Simulation summary

Sn4W7S14Cl8 in P3 by hybrid DFT (HSE06) → calculated energy band gap 2.19 eV
MnCoB2 in Pmn2_1 by DFT (PBEsol) → shear modulus G 168.1 GPa, Young's modulus of elasticity 427 GPa
MnSnGeO5 in P-1 by r²SCAN+U → E_f -1.96 eV atom⁻¹
Be6Ge2SiO12 in P-1 by DFT (r2SCAN) → mean linear thermal expansion coefficient at room temperature within the full quasi-harmonic approximation (r2SCAN) 3.1 10⁻⁶/K, absolute ratio of negative- to positive-Grüneisen mode contributions to thermal expansion at room temperature, calculated with r²SCAN 6 %, r2SCAN lattice thermal conductivity to linear CTE ratio κL/α at room temperature 10.90 MW/m
Ta2PbC in P6_3/mmc, (0001) surface by DFT (r2SCAN) → surface energy per unit area 1.09 J m⁻²
Pt2Al in Fm-3m, (331) surface by DFT (r2SCAN) → vacuum work function 5.15 eV
NiIr2O6 in P4_2/mnm by DFT (r2SCAN) (remark: the magnetic order is undecided) → maximum local moment m_max 1.43 Bohr magnetons, net magnetization 0.21 T, abs(P(EF)) 55 %, min(E_non-FM) − EFM 16 meV per magnetic atom
HgCd2 in P6_3/mmc, (11-22) surface by r²SCAN+rVV10 → surface energy per unit area 0.71 J m⁻²